Computed values

crystal	space group	method	largest local moment [Bohr magnetons]	μ_0M [T]	energy of the lowest non-ferromagnetic order relative to the ferromagnetic state [meV per magnetic atom]
Y2IrO5	C2/m	DFT-r2SCAN	0.46	0.00	-4